DFT-r2SCAN gives tetragonal InAgSe2 (-1.5% uniaxial strain along [110]) a strain energy Es of 0.789 meV atom⁻¹ and a uniaxial normal stress (compression negative) of -0.598 GPa.
DFT-PBEsol predicts that tetragonal AgNi2Y3 (P4/mmm) has an elastic tensor component C33 of 135.3 GPa, an elastic tensor component C44 of 34.24 GPa, a νH of 0.317, a longitudinal acoustic velocity (polycrystalline average) of 4.430 km s⁻¹, a polycrystalline shear wave velocity of 2.295 km s⁻¹ and an elastic Debye temperature θD of 281.9 K.
r2SCAN+D3(BJ) predicts that orthorhombic CuC2N3 (Cmcm) has a theoretical electronic band gap of 2.4 eV.
DFT-HSE06 gives Mg2SSe (P-4m2) a theoretical direct band gap of 3.856 eV.
DFT (LDA) predicts that monoclinic Sr2Sb2O5 (C2/m) (remark: doubtful: it relaxed to a cell whose proportions differ from the given one's by over 8%) has a theoretical direct band gap of 1.203 eV.
HISS predicts that hexagonal CuNiSr2P2 (P-6m2) (remark: without LO-TO splitting) has a highest-frequency Γ mode without LO–TO splitting of 288 cm^-1.
DFT-r2SCAN predicts that monoclinic InAg5 (C2/m) has a frequency of the lowest Γ-point optical mode (negative values denote imaginary frequencies) of 58.58 cm^-1.
PBEsol+DMFT gives orthorhombic TiHf4Sc (Amm2) (-2.4% biaxial strain in the (100) plane) a maximum long-time d-shell magnetic moment in the paramagnetic phase of 0.151 Bohr magnetons, a largest instantaneous d-shell moment m_inst of 1.636 Bohr magnetons and a quasiparticle mass renormalisation of 1.060.